Simulation summary

Task: estimate the DFT-r2SCAN result for MnFeSi₂ (Fm3̄m).
Answer: density of states within about 0.2 eV of the Fermi level 0.736 states/eV per atom and mean Fermi velocity 3.390 10⁵ m/s

Task: estimate the PBEsol+U result for LaMnSbO6 (P312) (at 6 GPa).
Answer: magnetic moment 0.3 μB/atom

Task: estimate the SG4 result for C₂₈H₁₆S₂ (P2₁/c) (under an applied pressure of 3 GPa).
Answer: calculated smallest direct gap 1.892 eV

Task: estimate the OFR2 result for TlSiP (R3m).
Answer: formation energy 0.2 eV/atom

Task: estimate the DFT-HSE06 result for BeZnSeTe (Pmm2) (-2% biaxial strain parallel to (010)).
Answer: calculated smallest direct gap 2.094 eV

Task: estimate the DFT-r2SCAN result for Na3Cu3Sb2Se2S6 (P1).
Answer: volume 24 Å³/atom

Task: estimate the MACE-MPA-0 (machine-learned potential) result for MgCd₂Sc₆Pb₃ (C2/m).
Answer: lowest optical phonon at the zone centre (negative if imaginary) 49.79 cm⁻¹

Task: estimate the BEEF-vdW result for C₁₂H₁₂Br₂Cl₂AuN₂ (P1̄) (+1.2% strain applied along the [100] axis).
Answer: density of states within about 0.4 eV of the Fermi level 0.091 states/eV per atom

Task: estimate the MACE-MPA-0 (machine-learned potential) result for CuBiO₂ (P6₃/mmc).
Answer: lowest optical phonon at the zone centre (negative if imaginary) 24.68 cm⁻¹

Q: What does r²SCAN+D3(BJ) give for β-oxygen (R3̄m)?
A: The calculated band gap is 2.3 eV.

Task: estimate the PET-OMat-S (machine-learned potential) result for WHfSi₃C₅ (P3m1).
Answer: formation energy 0.1 eV/atom

Task: estimate the PET-OMat-S (machine-learned potential) result for Sr2Ca4SeTe5 (C2/m) (-2% uniaxial strain along [010]).
Answer: volume 33 Å³/atom

Q: What does DFT-HSE06 give for Nb₂Co₃Cu (R3̄m) ((101̄0) biaxial strain, ε∥ = +2%, ε⊥ = 0)?
A: The calculated band gap is 0.0 eV.

Q: What does SCAN+rVV10 give for ZrSe2O6 (P-3m1)?
A: The volume is 16 Å³/atom.

Task: estimate the DFT-r2SCAN result for GdAgOSe (P4/nmm).
Answer: lowest optical phonon at the zone centre (negative if imaginary) 31.27 cm⁻¹

Task: estimate the DFT-PBEsol result for V₂WO₈ (P1) (Cm-ordered, unlike-pair fraction 20%).
Answer: volume 13 Å³/atom